Simulation summary

OH/η2-CuAl(001) (Al/Cu-terminated, b < c < a setting), lateral cell area: 1.23 nm² by optB88-vdW//rev-vdW-DF2 (remark: not checked against measurements) → mean formation energy per adsorbate (0.8 per nm², against H2O(g) and H2(g)) -1.57 eV
CH2CHCH2-covered Al-terminated Ni2Al3(10-11), lateral cell area: 1.21 nm² by optB88-vdW//rev-vdW-DF2 (remark: not checked against measurements; a forced packing, past saturation) → mean formation energy per adsorbate (8.3 per nm², against CH4(g) and H2(g)) 3.19 eV
adlayer of Cp on Al/Cu-terminated θ-CuAl2(101), lateral cell area: 1.41 nm² by optB88-vdW//rev-vdW-DF2 (remark: not checked against measurements) → mean formation energy per adsorbate (0.7 per nm², against CH4(g) and H2(g)) 5.15 eV, mean formation energy per adsorbate (1.4 per nm², against CH4(g) and H2(g)) 5.17 eV, mean formation energy per adsorbate (2.1 per nm², against CH4(g) and H2(g)) 5.22 eV, mean formation energy per adsorbate (2.8 per nm², against CH4(g) and H2(g)) 5.24 eV, mean formation energy per adsorbate (3.6 per nm², against CH4(g) and H2(g)) 5.39 eV, mean formation energy per adsorbate (4.3 per nm², against CH4(g) and H2(g)) 5.48 eV
an adlayer of NH on Rh(100), 1.16 nm² cell by RPBE//rev-vdW-DF2 (remark: the surface itself rearranges) → mean formation energy per adsorbate (12.0 per nm², against NH3(g) and H2(g)) 0.84 eV, mean formation energy per adsorbate (13.8 per nm², against NH3(g) and H2(g)) 0.93 eV